Calculations on Ge_Si in trigonal La3FeAl3Si2 (P31m, No. 157) (sublattice concentration 1/6) with r2SCAN meta-GGA yield an average DOS within approximately ±0.4 eV of the Fermi level of 0.508 states/eV per atom. Calculations on Pd_Ni in monoclinic Li2NiO3 (C2/m, No. 12) (sublattice concentration 1/12) with GGA-PBEsol yield a theoretical largest E_g near the Fermi energy of 0.945 eV and a theoretical occupied-unoccupied gap of 0.945 eV. Calculations on Se_Bi in cubic Y4Sb3Bi (Pm-3m, No. 221) (sublattice concentration 1/4) with r²SCAN+D3(BJ)-ATM (remark: doubtful) yield a substitution energy of -2.03 eV. Calculations on tetragonal Ca5ZnIn4 (P4/mmm, No. 123) with BEEF-vdW (remark: doubtful: it includes the strain energy of another functional's geometry) yield a ΔH_f of -0.41 eV/atom. Calculations on a neutral Pt vacancy (4-fold site) in Ba2Pt3PdGe4 (P-4m2) (30-atom cell, from the pure elements) with DFT-LDA (remark: doubtful: it includes the strain energy of another functional's geometry) yield an E_form of 1.62 eV. With r²SCAN+rVV10, we obtain for a sheet of rhombohedral SnGeTe2 (R3m, No. 160) (number of layers: 1) (remark: doubtful) an electron affinity χ of 4.36 eV. Calculations on a (10-10) film of Ca3IrAl3Si2 (thickness t ≈ 12 Å (ordered-cell indices)) with v2-sregTM yield an average DOS within approximately ±0.2 eV of the Fermi level of 0.596 states/eV per atom. Calculations on La substituting for Y in BaYSe2F (P4/mmm) (1 in 8) with HSE06 hybrid DFT yield a theoretical largest E_g near the Fermi energy of 2.346 eV and a theoretical occupied-unoccupied gap of 2.346 eV. With PBEsol0, we obtain for neutral V_Cs in monoclinic CsGaSe2 (C2/c, No. 15) (32 atoms/cell) a largest atomic spin magnetic moment of 0.083 μB. Calculations on a neutral Ru-on-Ag antisite (next to 8 Ag and 4 Ru) in VRuAg2 (P4/nmm) (32-atom cell) with r²SCAN+SOC yield an average DOS within approximately ±0.4 eV of the Fermi level of 0.566 states/eV per atom. Calculations on PtIn2 (Fm-3m) with WC yield an average DOS within approximately ±0.4 eV of the Fermi level of 0.421 states/eV per atom. With GGA-PBEsol, we obtain for neutral v_V (6-fold site) in hexagonal V3C2Si (P63/mmc, No. 194) (48 atoms/cell) an average DOS within approximately ±0.4 eV of the Fermi level of 0.622 states/eV per atom.